DFT results

[DFT (r2SCAN)] a-InGaZnO4 model prepared by cooling at 3 K/ps, O atom (bonded to 1 Ga and 2 Zn; 3.33 Å from the defect) at an O vacancy holding one H (charge +1; as H on metal; the missing O was bonded to 2 In and 1 Ga; nearest metals Ga at 1.8 Å, In at 2.0 Å, In at 2.4 Å, Zn at 3.2 Å and Zn at 3.3 Å) (remark: not checked against measurements; a learned potential made the glass; without the cell's charged background, about 0.2 eV higher per unit of positive charge; with the core hole its sign may differ): ΔEB(O 1s, initial state) with respect to the pristine-film O average = -0.44 eV, ΔEB(O 1s, initial state) with respect to the same site in the defect-free cell = 0.04 eV